DFT results

MoSi2(112) surface reaction cyclo[CH(SiCl2)CHCHCHCH]* → cyclo[CH(SiCl)CHCHCHCH]* + Cl* (tetragonal crystal structure, silicon termination); rev-vdW-DF2 (remark: not checked against measurements; the surface itself rearranges); energy change of the surface reaction, each species adsorbed on its own -0.06 eV
(110) surface of molybdenum carrying 5.4 Cl per nm² on the terrace, etch step *MoCl4 + *Cl → MoCl5(g) (the Mo is an adatom, and takes Cl from the terrace), 1.12 nm² cell; RPBE//r2SCAN+rVV10 (remark: not checked against measurements); reaction energy with the products still adsorbed -0.15 eV; reaction energy to the adsorbed product in its lowest form found -0.66 eV
CH2CC* dissociation into CH2C* and C* on Ru(0001); rev-vdW-DF2 (remark: not checked against measurements); energy change of the surface reaction, each species adsorbed on its own -0.57 eV
amorphous HfO2 surface bearing 6.7 OH groups per nm², reaction O-H* + MoO2Cl2 → O-MoO2Cl* + HCl (first ligand exchange), 1.19 nm² cell; HSE06-D3(BJ)//r2SCAN+rVV10 (remark: not checked against measurements; one patch of a glass that a learned potential made; other bonds change too); reaction energy with both reactants and products at infinite separation -0.74 eV; energy of the adsorbed products relative to the separated reactants, before desorption -1.35 eV; energy cost of desorbing the gaseous product from the surface 0.61 eV
surface step Ir(CH3NC(CH3)NCH2)(CO)2* → Ir(CO)2* + CH3NC(CH3)NCH2* on the Ir(111) surface; rev-vdW-DF2 (remark: this method puts whole depositions too far uphill); energy change of the surface reaction, each species adsorbed on its own -0.12 eV
otherwise H-covered Si(001)-2×1, reaction SiHCl(g) → SiHCl* (addition to dangling bonds; the Si atom bridges the two sites) at the two atoms of one dimer (bare Si and bare Si), 2.36 nm² cell; HSE06-D3(BJ)//r2SCAN+rVV10 with a CCSD(T) cluster correction (remark: not checked against measurements); reaction energy relative to the separated reactants -3.11 eV
clean W(110), reaction MoCl5 → MoCl4* + Cl* at a full inhibitor layer of pyridine (bound by pyridine → C5H4N* + ½ H2; 4.7 per nm²), 1.48 nm² cell; rev-vdW-DF2//r2SCAN+rVV10 (remark: not checked against measurements; the inhibitors move aside, over an unknown barrier); reaction energy to the adsorbed products, relative to the separated reactants -1.30 eV
clean Cu(111), reaction C4H9S* → C4H8 + SH* at a full inhibitor layer of butanethiol (bound by BuSH → C4H9S* + ½ H2; 6.1 per nm²), 1.48 nm² cell; r2SCAN+rVV10 (remark: this method missed its lab check on layers' densities and losses); energy of reaction to the separated products 1.47 eV